Simulation summary

wurtzite Al0.67Sc0.33N with In on 2.08% of the cation sites (stress-free, one quasi-random Al31Sc16InN48 cell) was studied in DFT (PBEsol) (remark: the same calculation in r2SCAN+rVV10 missed its lab check), where its thickness-mode electromechanical coupling coefficient kt² equals 23.4 %.